Calculated properties

monolayer lead iodide stacked on monolayer PtSTe | r2SCAN+rVV10 with HSE06 band edges (remark: this method failed a lab check: barrier for holes) | hole barrier from the lower sheet into the upper 1.82 eV
bcc tungsten(110)/hafnium(0001) junction | r2SCAN+rVV10 | work of separation 4.98 J/m² | shortest distance across 2.65 Å | contact potential 0.249 eV